diamond cubic Si (space group Fd-3m), defect pair of substitutional Zn and a vacancy, total magnetic moment 1 μB for q = -1 and 2 μB for q = -2, metastable configuration at q = -2 | DD-r2SCAN (remark: it has rearranged away from the named sites; the spin is unsure) | (-1/-2) CTL above the VBM: 0.83 eV | (-1/-2) CTL below the CBM: 0.31 eV
*N2H4 → *NH2NH + *H on Rh(111) predosed with chlorine to 6.0 atoms nm⁻², periodic surface cell of 1.01 square nanometres | r2SCAN+rVV10//rev-vdW-DF2 (remark: the same calculation in rev-vdW-DF2 missed its lab check on clean surfaces' barriers; the slab's lower magnetic state isn't used) | transition-state energy relative to the adsorbed reactant: 1.31 eV | reverse activation energy relative to the separately adsorbed products: 1.05 eV | coverage-induced shift of the transition-state energy from its clean-surface value, both relative to the gas phase: 0.17 eV
H atom transfer from adsorbed C2H4 to the Si-terminated CoSi2(111) surface, leaving CH2CH* | harmonic transition-state theory on r2SCAN+rVV10//rev-vdW-DF2 (remark: the same calculation in rev-vdW-DF2 missed its lab check on barriers) | log10 of the forward rate coefficient in s⁻¹ at 200 °C: 4.3 | log10 of the forward rate coefficient in s⁻¹ at 300 °C: 5.8 | log10 of the forward rate coefficient in s⁻¹ at 400 °C: 6.8 | base-10 logarithm of the per-site reverse rate constant in s⁻¹ at 300 °C and unit coverages: 2.6 | log10 of the fraction of gas-phase collisions with the surface that lead to reaction at 300 °C: -2.1
non-crystalline Ga-Zn oxide of metal composition Ga:Zn = 5:1, Ga atom (bonded to 5 O; 3.53 Å from the defect) at interstitial H (charge -1; as a hydroxyl; nearest metals Ga at 2.3 Å, Zn at 2.8 Å, Ga at 3.0 Å, Ga at 3.1 Å and Ga at 3.1 Å) | DFT (r2SCAN) (remark: not checked against measurements; a learned potential made the glass; metals trap two of the electrons, and in HSE06 such forms are almost never as stable as charge +1; without the cell's charged background, about 0.2 eV higher per unit of positive charge; with the core hole its sign may differ) | initial-state Ga 1s core-level shift (CLS) from the mean Ga binding energy in the defect-free film: -0.01 eV | initial-state Ga 1s core-level binding energy shift relative to the same atom in the defect-free structure: 0.12 eV
InGaZnO4 quenched into the amorphous state at 270 K ps⁻¹, O atom (bonded to 3 In and 1 Ga; 2.61 Å from the defect) at interstitial H (charge -1; as a hydroxyl; nearest metals Ga at 2.2 Å, In at 2.6 Å, In at 2.6 Å, Zn at 2.9 Å and In at 3.4 Å) | DFT (r2SCAN) (remark: not checked against measurements; a learned potential made the glass; it may ionize in a larger cell; metals trap two of the electrons, and in HSE06 such forms are almost never as stable as charge +1; without the cell's charged background, about 0.2 eV higher per unit of positive charge; with the core hole its sign may differ) | initial-state O 1s core-level shift (CLS) from the mean O binding energy in the defect-free film: 0.24 eV | initial-state O 1s core-level binding energy shift relative to the same atom in the defect-free structure: -0.06 eV
cubic PtAl (space group P213), substrate-free layer, 1.03 nm thick, parallel to the (110) plane, conduction along [1-10] at 300 K, slab of 18 atomic layers cleaved to leave Al 0.65 Å above the underlying Al/Pt plane on each face | RPBE on rescaled r2SCAN geometries (remark: not checked against measurements) | Sharvin conductance per unit width with EF shifted by -0.2 eV: 6.09 G₀/nm | Sharvin conductance per unit width with EF shifted by -0.1 eV: 5.82 G₀/nm | Sharvin conductance per unit width with EF shifted by +0.1 eV: 5.00 G₀/nm | Sharvin conductance per unit width with EF shifted by +0.2 eV: 4.97 G₀/nm
(-1 0 -2)/(-3 0 -1) asymmetric boundary (θ = 38°) in the C54 phase of TiSi2, axes chosen with a < b < c | DFT (r2SCAN) (remark: not checked against measurements) | grain-boundary energy γGB: 1.33 J/m²
wurtzite GaN (space group P63mc), Fe atom occupying a Ga lattice site, charge -1, spin 2, about Cs symmetry, nucleus: Ga with 4 N at 1.90 to 1.97 Å, 3.18 Å from the atom with the most spin | hybrid DFT (HSE06) | nuclear quadrupole coupling constant (NQCC) of gallium-69: -12.8 MHz | quadrupolar asymmetry parameter ηQ: 0.25 | net unpaired spin inside the atomic Voronoi polyhedron: 0.006 electrons | net s-electron spin within the atom's projector augmented-wave sphere: 0.002 electrons | p-orbital spin population in the atom's PAW sphere: 0.003 electrons | d-projected spin magnetization within the atom's PAW sphere: 0.002 electrons
alpha-Al2O3 (space group R-3c), interstitial C | r2SCAN with HSE06 band edges (remark: a lower state may be missing) | maximum stable charge state: 4 e | lower end of the stable charge-state range: -2 e
the Ni adatom on Si-terminated fluorite NiSi2(311), ideal cut, lowest-energy termination | RPBE + transition-state theory with r2SCAN vibrations (remark: the same calculation in r2SCAN missed its lab check on pure metals' adatoms; its lowest form is Ni on Si's site plus Si adatom; a lower path may exist; a lower form of the defect may exist; this ideal face wouldn't be stable in equilibrium) | lg D_defect (D in cm²/s, 300 °C, along [0-11]): -8.6
clean Ir(111), ordered monolayer of the phosphonic acid C12H27O3P (R-PO(OH)2 → RPO3H* + ½ H2, R = dodecyl), areal density 3.93 nm⁻², 1-molecule supercell | BEEF-vdW on rev-vdW-DF2 geometries (remark: this kind of calculation missed its lab check; such changes were mostly too negative) | work function difference (coated minus uncoated): -1.92 eV
one W atom on free-standing monolayer h-BN with a single B vacancy, at 6% biaxial tension | HSE06+rVV10 on r2SCAN+rVV10 geometries (remark: not checked against measurements; assumes that the spin changes freely; leaving the opening costs more) | through-sheet diffusion barrier from where the atom lands: 0.27 eV